Formula; Space group; System; Method; Remark; Result; experiment
Ca3NbO6; R-3, No. 148; -; r2SCAN; the magnetic order is undecided; magnetic moment per atom 0.1 μB per atom; -
TcMn6Os; Amm2; -; r2SCAN; -; "crystal density 9.28 g cm⁻³; E_coh 4.26 eV atom⁻¹; electronic density of states at the Fermi level N(EF) 0.69 per eV per atom"; -
BaCO3; Cmcm, No. 63; -; r2SCAN; -; high-frequency dielectric constant ε∞ (r2SCAN) 2.91; -
VAu; I41/amd; -; r2SCAN; -; "crystal density 12.81 g cm⁻³; E_coh 4.13 eV atom⁻¹; electronic density of states at the Fermi level N(EF) 0.593 per eV per atom"; -
K11O16P4Rb3Se3; P1, No. 1; -; r2SCAN; -; "crystal density 3.11 g cm⁻³; E_compound − E_competing phases 24 meV per atom; E_coh 4.28 eV atom⁻¹"; -
GdBi3O6; Ia-3; -; r²SCAN+rVV10; -; ΔEf -1.9 eV atom⁻¹; -
AlGaS3; Cc, No. 9; -; derived from r²SCAN and from the RPA on formation and cohesion (on r²SCAN's orbitals); -; absolute difference between the RPA and DFT formation energies 0.06 eV atom⁻¹; -
CsGe2NaRb2Si2; Pnma, No. 62; -; r2SCAN; -; calculated minimum direct band gap 1.71 eV; -
BaNi2O6Si; R-3m, No. 166; -; r²SCAN+U; -; "crystal density 4.99 g cm⁻³; E_compound − E_competing phases 47 meV per atom; electronic density of states at the Fermi level N(EF) 0.07 per eV per atom"; -
CuP2PdV; Pnma, No. 62; -; r²SCAN+rVV10; the magnetic order is undecided; "maximum magnetic moment on an individual atom 0.58 μ_B; spontaneous magnetization 0.10 T; abs(P(EF)) 27 %; energy by which FM order is favored over the best competing order 2 meV per magnetic atom"; -
BaSe4V; P-1, No. 2; -; r2SCAN; the magnetic order is undecided; "maximum magnetic moment on an individual atom 1.41 μ_B; spontaneous magnetization 0.02 T; abs(P(EF)) 15 %"; -
FeH2Mg2O20P4V4; P-1, No. 2; -; r²SCAN+U; the magnetic order is undecided; "maximum magnetic moment on an individual atom 3.50 μ_B; spontaneous magnetization 0.39 T; energy by which FM order is favored over the best competing order 0.0 meV per magnetic atom"; -
Ac2CoN2; I4/mmm; (211) surface; PBEsol; -; work function φ 2.1 eV; -
BeGeTe6W2; P312, No. 149; -; r²SCAN+rVV10; -; magnetic moment per atom 0.0 μB per atom; -
O5Pb2Zr; P21/c, No. 14; -; r²SCAN+rVV10; -; ΔEf -2.1 eV atom⁻¹; -
GeMn2Se5; P-1, No. 2; -; HSE06+D3; the magnetic order is undecided; "maximum magnetic moment on an individual atom 4.02 μ_B; spontaneous magnetization 0.00 T"; -
C3Sc4; R-3m, No. 166; -; HSE06; -; calculated band-gap energy 0.3 eV; -
CrSbSr; P4/nmm, No. 129; couplings: orders-hse06, transition: Néel, kelvin: 300; UppASD on a fit to orders in HSE06; -; "maximum spin-wave frequency at 300 K 31.1 THz; magnon linewidth at the top of the spin-wave spectrum (300 K) 1.5 THz; Néel temperature used in the spin-dynamics simulation 799 K"; -
PtSc2S4; R-3m; -; r²SCAN+rVV10; the magnetic order is undecided; magnetic moment per atom 0.3 μB per atom; -
AlGeMn6Ti4; P-3m1, No. 164; -; r2SCAN; -; B0 85 GPa; -
BiCl; P-3m1; -; optB86b-vdW; -; ΔEf -0.5 eV atom⁻¹; BiCl (phase not stated): formation enthalpy = -131 kJ/mol, or -0.679 eV/atom (298 K)
BMnRh; Pnma, No. 62; (201) facet; r2SCAN; -; E_surf 2.0 J/m^2; -
MnNaNdO6W; P21, No. 4; -; HSE06; 4f levels left out; calculated minimum direct band gap 3.31 eV; -
Al2B; P21/c; -; r2SCAN; -; magnetic moment per atom 0.0 μB per atom; -